First-principles data

DD-PBE0 on HSE06 geometries gives Ga on Ti's site in rutile TiO2 (P42/mnm) (charge 0, spin 1/2, about C1 symmetry, nucleus: Ti with 6 O at 1.84 to 2.14 Å, 2.14 Å from the atom with the most spin) a ⁴⁷Ti Fermi contact term a_iso of 2.46 MHz, an axial component of the ⁴⁷Ti hyperfine tensor, (A∥ − a_iso)/2 of -0.18 MHz, an e²qQ/h of ⁴⁷Ti of -14.1 MHz and a N↑ − N↓ in the atom's Voronoi cell of -0.022 electrons.